Calculated properties

At the r2SCAN+rVV10 level, the (100) surface of Cs [Im-3m] shows a surface energy of 0.1 J m⁻².
According to r2SCAN+U+rVV10, the LiCrF$_6$ (01-2) surface [P-1, no. 2] has a surface energy of 0.2 J m⁻².
At the r2SCAN+rVV10 level, the Ba$_7$Bi$_2$Te$_4$ (-111) surface [P1, no. 1] shows a surface energy of 0.5 J m⁻².
At the r2SCAN meta-GGA level, the Sr$_3$Be$_2$ZnSi$_3$ (312) surface [Cmcm, no. 63] shows a surface energy of 1.0 J m⁻².
According to r2SCAN meta-GGA, the (113) surface of IrCu2Zn5 [P4/mmm] has a surface energy of 1.3 J m⁻².
At the r2SCAN+U+rVV10 level, the (110) surface of TaVO5 [C2/c] shows a surface energy of 0.8 J m⁻².
According to r2SCAN meta-GGA, the MnAuHg (111) surface [P4/nmm, no. 129] has a surface energy of 0.8 J m⁻².
According to r2SCAN meta-GGA, the BaPbScTaO$_6$ (11-20) surface [R3m, no. 160] has a surface energy of 1.2 J m⁻².
According to r2SCAN meta-GGA, the wurtsalt ZnZrN$_2$ (01-11) surface has a surface energy of 1.4 J m⁻².
At the r2SCAN+rVV10 level, the Li$_3$Al$_5$Te$_8$ (10-1) surface [P1, no. 1] shows a surface energy of 0.4 J m⁻².
According to r2SCAN meta-GGA, the Ti$_5$Si$_3$N (11-22) surface [P6$_3$/mcm, no. 193] has a surface energy of 2.1 J m⁻².
At the r2SCAN meta-GGA level, the hexagonal TaSi$_2$ (11-21) surface shows a surface energy of 2.1 J m⁻².
At the r2SCAN+rVV10 level, Sc4RuCl6(110) surface [Pbam, no. 55] shows a surface energy of 0.2 J m⁻².
According to r2SCAN meta-GGA, the (103) surface of β-MoGe2 [I4/mmm] has a surface energy of 1.7 J m⁻².
According to r2SCAN meta-GGA, the Ce$_2$ZnZr$_5$N$_{10}$ (11-1) surface [Cm, no. 8] has a surface energy of 1.6 J m⁻².
At the r2SCAN+rVV10 level, the ordered Na$_{0.5}$Li$_{0.5}$SbSe$_2$ (001) surface [Imma, no. 74] shows a surface energy of 0.3 J m⁻².
At the r2SCAN+rVV10 level, the Ge(SeO$_3$)$_2$ (201) surface [Pa-3, no. 205] shows a surface energy of 1.0 J m⁻².
According to r2SCAN+D4, the (20-21) surface of SbTe2 [P-3m1] has a surface energy of 0.2 J m⁻².
According to r2SCAN meta-GGA, the NiCo$_3$Sn$_6$Te$_6$ (11-20) surface [R-3, no. 148] has a surface energy of 0.7 J m⁻².
At the r2SCAN+U level, the (011) surface of Li2FeAlO4 [Pc] (remark: may be polar) shows a surface energy of 1.5 J m⁻².
At the r2SCAN meta-GGA level, the CoAlO$_3$ (102) surface [Pna2$_1$, no. 33] (ISPIN = 1) (remark: may be polar) shows a surface energy of 2.6 J m⁻².
According to r2SCAN+rVV10, the ordered Cs$_2$Mg$_{0.5}$Cd$_{2.5}$TeS$_3$ (001) surface [P2$_1$, no. 4] has a surface energy of 0.3 J m⁻².
According to r2SCAN meta-GGA, the (110) surface of MnIr4Ga3 [Im-3m] has a surface energy of 1.8 J m⁻².
According to r2SCAN+rVV10, the (123) surface of Cu2CdSnS4 [I-4] (remark: may be polar) has a surface energy of 0.7 J m⁻².
According to r2SCAN meta-GGA, the ScTaGe (11-21) surface [P-62m, no. 189] has a surface energy of 1.8 J m⁻².
At the r2SCAN meta-GGA level, the Mg$_5$Zn$_2$O$_7$ (311) surface [C2/m, no. 12] shows a surface energy of 1.0 J m⁻².
At the r2SCAN meta-GGA level, the PrErS$_3$ (102) surface [P2$_1$/m, no. 11] shows a surface energy of 0.8 J m⁻².
According to r2SCAN meta-GGA, the CaTa$_2$O$_4$ (111) surface [Cmcm, no. 63] (remark: perhaps lowered by a distortion) has a surface energy of 0.7 J m⁻².
According to r2SCAN meta-GGA, the Zn$_2$ScAlO$_5$ (21-30) surface [P6$_3$/mmc, no. 194] has a surface energy of 1.3 J m⁻².
According to r2SCAN+D4, the GeSi$_4$H$_2$ (11-20) surface [P3m1, no. 156] has a surface energy of 1.3 J m⁻².
At the r2SCAN meta-GGA level, the (110) surface of Cu2ZnSiO4 [I-42d] shows a surface energy of 1.1 J m⁻².
According to r2SCAN meta-GGA, the Ta$_4$C$_3$ (10-14) surface [R3m, no. 160] has a surface energy of 2.8 J m⁻².